Simulation summary

With r²SCAN, we obtain for Ti3CuN (P63/mmc) a formation energy of -0.79 eV/atom.
Calculations on FrCs$_{2}$I$_{2}$Br (Cm, monoclinic) with r²SCAN+SOC (remark: doubtful: it includes the strain energy of another functional's geometry) yield a formation energy of -1.93 eV/atom.
With r²SCAN+D4, we obtain for ZnAl$_{2}$O$_{4}$ spinel (Fd$\bar{3}$m, cubic) a formation energy of -2.94 eV/atom. When it is measured, the formation enthalpy is -3.0668 eV/atom (298 K).
With PBEsol, we obtain for BaCa3Zn4Ge4 (C2/m) a formation energy of -0.53 eV/atom.